When Pd3NiSi8 (Pmmm) is calculated with PBE, the ρ is 5.329 g/cm^3, the mean NN distance is 2.431 Å, the a is 3.973 Å, the length of lattice vector b is 5.869 Å, the lattice constant c is 8.055 Å and the average Pd-site bond length (8 nearest neighbors) is 2.516 Å. In the lab, HI (phase not stated) shows a density of 3.58 g/cm³ (corrected to 0 K). When hydrogen iodide (Cmc2_1) is calculated with rev-vdW-DF2, the ρ is 3.734 g/cm^3, the mean NN distance is 1.670 Å, the length of lattice vector b is 5.737 Å, the lattice constant c is 5.848 Å and the mean radius of the first coordination shell around the iodine site is 1.670 Å. When VWCN (Pmn2_1) is calculated with LDA, the ρ is 11.74 g/cm^3, the mean NN distance is 2.107 Å, the a is 2.807 Å, the length of lattice vector b is 5.441 Å, the lattice constant c is 4.832 Å and the average V-site bond length (6 nearest neighbors) is 2.111 Å. When SiC (phase not stated) is measured, the density is 3.21 g/cm³ (platelets). We ran PBEsol on silicon carbide (P-6m2) and found that its ρ is 3.718 g/cm^3, its mean NN distance is 2.081 Å, its a is 2.838 Å, its lattice constant c is 2.568 Å and its closest interatomic contact involving silicon is 2.081 Å. When VCoB2 (I-4m2) is calculated with PBEsol, the ρ is 6.633 g/cm^3, the mean NN distance is 1.958 Å, the a is 2.956 Å, the lattice constant c is 15.07 Å and the average V-site bond length (7 nearest neighbors) is 2.236 Å. We ran PBEsol on Zn4SSeTe2 (Pm) and found that its ρ is 5.364 g/cm^3, its mean NN distance is 2.432 Å, its a is 6.717 Å, its length of lattice vector b is 4.088 Å, its lattice constant c is 7.077 Å and its ∠(a, c) of the conventional cell is 90.02 °. When InBN2 (P3m1) is calculated with rev-vdW-DF2, the ρ is 6.047 g/cm^3, the mean NN distance is 1.865 Å, the a is 2.866 Å and the lattice constant c is 17.79 Å. When Ag5CuIn2 (Pmm2) is calculated with PBEsol, the ρ is 10.11 g/cm^3, the mean NN distance is 2.845 Å, the a is 4.678 Å, the length of lattice vector b is 5.772 Å, the lattice constant c is 5.062 Å and the average In-site bond length (12 nearest neighbors) is 2.896 Å.